Computed values

[r2SCAN ΔSCF] amorphous In-Ga oxide (In:Ga = 1:2), O atom (of a hydroxyl; neighbours Ga at 1.92 Å (which has 4 O), In at 2.13 Å (6 O); H at 0.976 Å; 0.98 Å from the defect) at interstitial H (charge +1; as a hydroxyl; nearest metals Ga at 2.5 Å, In at 2.6 Å, Ga at 2.7 Å, Ga at 2.8 Å and In at 3.2 Å) (remark: a learned potential made the glass; without the cell's charged background, about 0.2 eV higher per unit of positive charge): ΔBE(O 1s) relative to the O mean in the defect-free film = 1.63 eV
[DFT (PBEsol)] single-layer CuBiP₂Se₆ with the CuInP₂S₆ structure, in a form with the mobile ion in the middle plane, moved towards the other metal, on the polar form's lattice (remark: not checked against measurements): energy relative to the polar phase = -2.09 meV per 10-atom cell
[r2SCAN+rVV10//rev-vdW-DF2] the reaction TiCpCl3* + SiH3* → TiCpCl2* + SiH3Cl* on Si/Ti-terminated C54-TiSi2(131) (axes a < b < c) (remark: this method puts whole depositions too far uphill): reaction energy relative to isolated adsorbed species, without coadsorbate interactions = -0.32 eV
[transition-state theory with Eckart tunneling on ωB97M-V//ωB97X-D3(BJ)] protonolysis reaction MoClF₃(g) + HF(g) → MoF₄(g) + HCl(g) (remark: this method missed its lab check on rates): log10 k at 100 °C (high-pressure limit, k in cm³ molecule⁻¹ s⁻¹) = -17.9, log10 k at 200 °C (high-pressure limit, k in cm³ molecule⁻¹ s⁻¹) = -16.8, log10 k at 300 °C (high-pressure limit, k in cm³ molecule⁻¹ s⁻¹) = -16.1, log10 k at 400 °C (high-pressure limit, k in cm³ molecule⁻¹ s⁻¹) = -15.6
[TASK] an O vacancy near the interface of SiO2 on Si(111), 2.2 Å into the amorphous SiO2 from interface 2, at a site bonded to 2 Si (remark: one site in one model; shallow levels aren't counted): Fermi-level-independent charge state within the band gap of Si = 0.00 e
[DFT (r2SCAN)] a-In-Zn-O (cation ratio In:Zn = 1:1), O atom (bonded to 2 In and 2 Zn; 2.87 Å from the defect) at an O vacancy (charge +2; the missing O was bonded to 2 In and 2 Zn; nearest metals Zn at 2.1 Å, Zn at 2.2 Å, In at 2.3 Å, In at 2.8 Å and In at 3.3 Å) (remark: such values missed their lab check; a learned potential made the glass): oxygen-17 quadrupolar coupling C_Q = 2.32 MHz, η_Q = 0.62
[DFT (r2SCAN)] c-Si, complex formed by a substitutional Bi atom and interstitial C, net spin 1 μB at charge 0 and 0 μB at charge -1: offset ΔQ of the potential energy curve minima for charge states 0 and -1 = 0.99 amu^½ Å, ΔR_max between charge states 0 and -1 = 0.09 angstrom
[ωB97X-D3(BJ)] the transition state of the gas-phase protolysis Pt(acac)2 + CH3CH(CH3)OH → Pt(CH3CH(CH3)O)(acac) + Hacac, singlet path; Hacac: acetylacetone (enol), acac: acetylacetonate: absolute frequency of the imaginary mode = 739 1/cm, overall charge on the first reactant's atoms by Hirshfeld (stockholder) partitioning = 0.08 e
[DFT-LDA] HfO₂:Gd (Pca2₁, 6.25% cation-site substitution, 1.56% of O sites vacant for charge balance), (111) film at -3% biaxial strain, one quasi-random Hf30Gd2O63 cell, uniform polarization reversal with the polar and spacer layers swapping roles (remark: the same calculation in r2SCAN+rVV10 missed its lab check; real films switch at far lower fields): intrinsic coercive field from max. dE/dP along the path, forward switching = 11.6 MV/cm, intrinsic coercive field for backward switching, from the steepest slope of the energy path = 8.0 MV/cm
[r2SCAN+rVV10] wurtzite AlN(0001) thin-film capacitor with its top and bottom Pt(111) electrodes shorted together, 8 cation planes thick, fcc Pt strained to fit the film, abrupt single-domain model, with 1/3 N added for each outermost cation at its top interface, polarized toward the top interface (remark: not checked against measurements): mean bulk cation–anion polar displacement along the out-of-plane direction = 0.59 angstrom
[HSE06 on r2SCAN geometries] amorphous form of Ga₂O₃, O atom (neighbours Ga at 1.83 Å (which has 4 O), Ga at 1.92 Å (4 O), Ga at 1.98 Å (5 O); 1.82 Å from the defect) at an O vacancy (charge +2; the missing O was bonded to 3 Ga; nearest metals Ga at 2.0 Å, Ga at 2.2 Å, Ga at 2.6 Å, Ga at 3.1 Å and Ga at 3.4 Å) (remark: such values missed their lab check; a learned potential made the glass): oxygen-17 quadrupolar coupling C_Q = 6.66 MHz, η_Q = 0.14
[RPBE on r2SCAN geometries] hexagonal Zr [P6₃/mmc, No. 194], dissolved Li (remark: the same calculation in r2SCAN missed its lab check on differences between solutes): equilibrium activation enthalpy of vacancy-assisted diffusion, with its most stable site as the zero of energy = 2.56 eV
[ωB97M-V/C-PCM//B3LYP-D4] cleavage of the Si-N bond in Si(NH₂)₂(OH)-NH₂ (Si3N4 cluster model) by aqueous HF in the presence of H₃PO₄, 3 further explicit waters, etchant at 1 mol/L, its parts already together, associative path (remark: this method missed its lab check; ωB97M-V's Si-N barriers are far below those from measured etch rates): ΔG‡(25 °C, largest rise from reactants or any earlier minimum, incl. off-path) = 56.9 kJ mol⁻¹, decadic logarithm of the Eyring–Polanyi rate per bond in s⁻¹ at 25 °C with the pre-formed etchant complex at 1 mol dm⁻³ = 2.8
[DFT (r2SCAN)] cubic CoAl [Pm3̄m, No. 221], Ar trapped at a vacancy of Al (remark: not checked against measurements; run without spin, though r2SCAN would give the crystal moments; the small cell strains the interstitial, raising its energy): log10 of the vacancy concentration per host atom required to trap 50% of the Ar at 100 °C = -95.1, log10 of the vacancy concentration per host atom required to trap 50% of the Ar at 400 °C = -52.7, log10 of the vacancy concentration per host atom required to trap 50% of the Ar at 800 °C = -33.1
[HSE06 ΔSCF on r2SCAN+rVV10 geometries] bare GaN(10-10), O atom (bonded to O, and to Ga of the surface) of intact adsorbed O3, coverage 1.01 per nm² (remark: its lab check passed, but had no case like this; at best metastable, as a reacted form is lower; less sure, as electrons probably drifted into a level that the hole pulls down): O 1s binding energy (referenced to the vacuum level of the adsorbate-free surface, calibrated to one measured line) = 536.65 eV
[transition-state theory on ωB97M-V//r2SCAN+rVV10] otherwise clean GaSb(110), reaction CH3* + H* → CH4(g) (recombinative desorption) at two top atoms that face each other across a trough (Ga-CH3 and Sb-H), 1.58 nm² cell (remark: r2SCAN+rVV10 missed its lab check on barriers): log10[k(400 °C)/s⁻¹] = 2.0, log10[k(550 °C)/s⁻¹] = 3.9, log10[k(700 °C)/s⁻¹] = 5.2
[PBE0-D3(BJ)/SMD//B3LYP-D4] the aqueous oxidation of the Si-B bond of SiH2(OH)-BH3⁻ (a cluster model of boron-doped silicon) by peracetic acid with HF, 3 further explicit waters, etchant at 1 mol/L, its parts already together, one-step oxidation (remark: this method missed its lab check; the change with temperature is unreliable; another of the molecules may react from a side branch more easily): decadic logarithm of the Eyring–Polanyi rate per bond in s⁻¹ at 80 °C with the pre-formed etchant complex at 1 mol dm⁻³ = -0.5
[hybrid DFT (HSE06)] Se-substitutional Si in freestanding ML 1T-HfSe₂ (remark: a charge is only barely stable; such values missed their lab check): (-/2-) defect level above the top of the valence band = 1.23 eV, (-/2-) defect level below the bottom of the conduction band = 0.13 eV, ε(-1/-2) vs. vacuum = -4.90 eV
[r2SCAN + T-matrix and Boltzmann transport] zinc-blende InP, As-for-In substitution, charge +1, 1 unpaired electron, no free-carrier scattering (remark: this method missed its lab check on dopants that give free carriers; the defect's scattering is probably a little low; leaves out scattering by the defect's spin or reorientation): number density of defects degrading the 300 K lattice thermal conductivity by 10% = 1.1e+18 cm^-3, number density of defects degrading the 300 K lattice thermal conductivity by 50% = 2.3e+19 cm^-3
[PBEsol on r2SCAN+rVV10 geometries] tetragonal (P4mm) BaTiO₃(001) sandwiched between short-circuited Pt(001) electrodes, 17 cation planes thick, ending in TiO2, fcc Pt strained to fit the film, abrupt single-domain model, with Al in place of all the outermost cations at its top interface, polarized toward the top interface (remark: the same calculation in HSE06 missed its lab check; carriers spilled into the film in r2SCAN+rVV10, so barriers and fields reflect a pinned band edge, not the interface): n-type SBH (polarization away from the interface) = 0.24 eV, n-type Schottky barrier with polarisation pointing towards the interface = -0.25 eV, Schottky barrier for holes Φ_Bp (P away from the contact) = 1.57 eV, Φ_p (P pointing toward the interface) = 2.06 eV
[ωB97M-V/SMD//B3LYP-D4] the second transition state in the aqueous cleavage of the Si-Ge bond of Si(OH)2-Ge on an edge of a ten-atom cage cut from silicon and capped with H, as on a (100) face, with Si elsewhere (a cluster model of SiGe) by OH⁻, 3 further explicit waters, etchant at 1 mol/L, associative path; at this point: Si-Ge breaks: Si-Ge Wiberg bond order (bond to the leaving group) = 0.30, IAO atomic charge at the Si centre = 1.43 e, IAO-derived partial atomic charge on the Ge being displaced = -0.39 e
[r2SCAN+rVV10] SiOₓ glass (x = 1.5, simulated as Si₄₄O₆₆), reaction Si-O + H2 → Si-H + H-O of one molecule with one Si-O bond, at one 1.65 Å bond picked for a low product, with the attacked Si bonded to 2 O and 2 Si, and the leaving O to 2 Si at an angle of 153° to the bond (remark: barely checked against measurements; the glass is a bond-switching model; probably about 0.2 eV too low, to judge by coupled cluster on molecules): transition-state energy relative to the gas-phase molecule and pristine glass = 2.03 eV, reaction barrier measured from the molecule's most stable state beside the bond = 1.99 eV
[DFT (PBEsol)] diffusion of the interstitial C along the coincidence interface of NiAl(110) with Ta-terminated WC-type TaN(0001), matched at 13:20 surface cells, rotated by 16.1°, TaN strained by 1.5% and -0.6% (remark: the same calculation in r2SCAN missed its lab check; an idealized interface): defect segregation energy with respect to bulk NiAl (negative = bound) = -2.98 eV
[HSE06 ΔSCF on r2SCAN geometries] 4H-SiC [P63mc], Os on Si's site, 4H polytype, charge 0, on the Si site with 4 C at 1.89 to 1.90 Å, atom: Si with 4 C at 1.86 to 1.89 Å, 3.1 Å from the defect (remark: such values missed their lab check; the frozen core may make Si's shifts 10 to 20% too large): Si 2p core-level shift relative to the same site in the perfect crystal = -0.12 eV, Si 2p core-level binding energy shift relative to the average over Si sites in the perfect crystal = -0.14 eV
[PBEsol + defect scattering theory] orthorhombic RhSi [Pnma, No. 62], P on Si's site near Si on Rh's site (remark: not checked against measurements; only the initial slope, as a whole at.% may add far less): average residual resistivity per at.% over crystal directions, dilute limit = 224 μΩ cm per at.%
[PW6B95-D3(BJ)//ωB97X-D3(BJ)] gas-phase insertion pathway from BCl₃ + SiHCl to BCl₂SiHCl₂: enthalpy change of the reaction at 298 K = -190.0 kJ mol⁻¹
[optB86b-vdW on r2SCAN geometries] cubic RhAl [Pm3̄m, No. 221], Y diffusion by exchange with a vacancy, on Rh's site, paired with a vacancy of Rh, rich limits set by the pure elements or spontaneous vacancies, ignoring other compounds (remark: the same calculation in r2SCAN missed its lab check; may not be converged with the cell's size; an upper bound; diffusion in real samples may be far faster): diffusion activation energy at the equilibrium vacancy concentration under Rh-rich conditions = 4.89 eV, diffusion activation energy at the equilibrium vacancy concentration under Al-rich conditions = 3.16 eV
[HSE06 on r2SCAN geometries] amorphous Ga-Zn oxide (Ga:Zn = 1:1), Zn atom (bonded to 4 O at 1.91 to 2.05 Å), defect-free, quenched sample 7 (remark: such values missed their lab check; a learned potential made the glass): ⁶⁷Zn quadrupolar coupling constant C_Q = 17.6 MHz
[DD-PBE0] interstitial H in amorphous In-Ga-Mg oxide (In:Ga:Mg = 1:1:1), 154-atom sample no. 6 (remark: a learned potential made the glass; the activation energy is too high, to judge by measurements on In-Ga-Zn oxides): activation energy for long-range migration out of the deepest trap site, charge +1 = 1.32 eV
[DFT (r2SCAN)] Mn at the coincidence interface of Ir(111) with N-terminated wurtzite AlN(000-1), most stable interstitial site, one solute atom per 0.77 nm², matched at 4:3 surface cells, rotated by 30°, AlN strained by 1% and 1% (remark: not checked against measurements; an idealized interface, with no sites tried inside the AlN): solute binding energy relative to a substitutional site in bulk Ir, negative if bound = -0.35 eV
[PBEsol on HSE06 geometries] ordered Hf₀.₅Zr₀.₅O₂ [Pc, No. 7], complex formed by a F-for-O substitution and a W-for-Hf substitution, polar orthorhombic phase, Hf and Zr in alternate (001) planes, charge -1, spin 1, on the O site with 2 Hf and 1 Zr at a mean 2.11 Å, about C1 symmetry, nucleus: O with 2 Zr at 1.99 to 2.10 Å and 1 W at 2.06 Å, 2.06 Å from the atom with the most spin: isotropic part of the ¹⁷O hyperfine tensor = -0.58 MHz, ¹⁷O anisotropic hfi parameter (A∥ − a)/2 = -3.37 MHz, Voronoi atomic spin population ρ = 0.102 electrons
[ωB97X-D3(BJ)] product complex (PC) of the gas-phase ligand-transfer reaction Co(acac)2 + SiH₂Cl₂ → Co(acac)Cl + SiH₂ClOC(CH₃)(CHC(CH₃)(O)), quartet; acac: acetylacetonate: r(Si–O) for the bond made in the reaction = 1.72 angstrom, Si-O Mayer bond order (bond formed by the reaction) = 1.57